Simulation summary

monoclinic Ba2Sr2Pt (C2/m) by r²SCAN+rVV10 => computed E_g^SOC 0.00 eV
triclinic CsV2Br8 (P-1) by r²SCAN+U+rVV10 => computed band gap in the semiconducting spin channel 3.68 eV